1. WP2 [Cmc21], S substituting for P (4-fold site), 1 in 24: DFT (r2SCAN) a-axis lattice constant 3.185 Å, length of lattice vector b 11.17 Å, c 4.985 Å, mean distance between the dopant and the closest atom 2.156 Å, relative change in volume per atom -0.003 %
2. ordered Ge₀.₇₅Si₀.₂₅ [P2₁/m]: DFT (r2SCAN) a-axis lattice constant 6.527 Å, length of lattice vector b 3.949 Å, c 6.841 Å
3. Mo-Ir-Co compound Mo₂Ir₃Co₃ [Pm]: DFT (r2SCAN) a-axis lattice constant 5.332 Å, length of lattice vector b 4.265 Å, c 5.336 Å
4. ZrPt2S3Se3 [P3m1], As substituting for Se (site 2 of 3), 1 in 12: r²SCAN+D3(BJ) a-axis lattice constant 3.675 Å, c 16.06 Å, average distance from the impurity site to the 3 nearest atoms 2.464 Å, relative change in volume per atom -2.196 %
5. La-Co-Sn-Bi compound La₄CoSnBi [P2₁/m]: DFT (r2SCAN) a-axis lattice constant 7.092 Å, length of lattice vector b 7.095 Å, c 9.597 Å
6. Ba4N2FBr [R-3m], C substituting for N, 1 in 8: DFT (r2SCAN) a-axis lattice constant 4.095 Å, c 43.47 Å, average distance from the impurity site to the 6 nearest atoms 2.846 Å, relative change in volume per atom 1.119 %
7. barium palladium tin silicide BaPdSnSi₂ [I4mm]: DFT (r2SCAN) a-axis lattice constant 4.621 Å, c 10.56 Å
8. CaPS₃, isolated sheet: hybrid DFT (HSE06) a-axis lattice constant 6.560 Å, height difference Δz between the highest and lowest atoms 3.353 Å